When AlCuTe2 (No. 115) is calculated with r2SCAN+rVV10, the G is 27 GPa and the tensile modulus is 70 GPa.

We ran r²SCAN on FeSi-type OsSi (No. 198) and found that its G is 88.1 GPa and its tensile modulus is 234 GPa.